Computed values

PBE0 predicts that the hafnium zirconium oxide HfZr$_3$O$_8$ (I-42m) has a static dielectric constant of 54.9. r2SCAN+U predicts that BaNi2F6 (Pnma) has a shear modulus of 30 GPa and a Young's modulus of 79 GPa. When BeSO4 (I-4) is measured, the formation enthalpy is -1205.2 kJ/mol, or -2.0818 eV/atom (alpha). r2SCAN predicts that BeSO4 (I-4) has a formation energy of -1.98 eV/atom. r2SCAN predicts that Nb$_5$Si$_3$B (P6$_3$/mcm) has a shear modulus of 136 GPa and a Young's modulus of 337 GPa. In experiments on MoS2 (2H, P63/mmc), the formation enthalpy is -276.14 kJ/mol (298 K). r2SCAN+rVV10 predicts that rhombohedral MoS$_2$ has a formation energy of -1.00 eV/atom. r2SCAN predicts that orthorhombic PtSi (Pnma) has a lowest optical vibration at Γ of -29 cm⁻¹ and a highest vibration at Γ, without the longitudinal shift of 411 cm⁻¹. r2SCAN gives Ti4Co3 (R-3) a magnetic moment of 0.53 μB/atom. Boltzmann equation in the hybrid HSE06+D3 predicts that HfSe5 (Cmcm) (remark: without scattering by electrons, k-mesh untested) has a ratio of the best direction's lattice thermal conductivity to the worst's at 300 K by the Boltzmann equation in HSE06 of 6.85, a lattice thermal conductivity in its worst direction at 300 K by the Boltzmann equation in HSE06 of 0.97 W/(m K), a mean lattice thermal conductivity at 300 K by the Boltzmann equation in HSE06 of 3.43 W/(m K) and a mean lattice thermal conductivity in HSE06 at 300 K in grains of 50 nm of 2.4 W/(m K).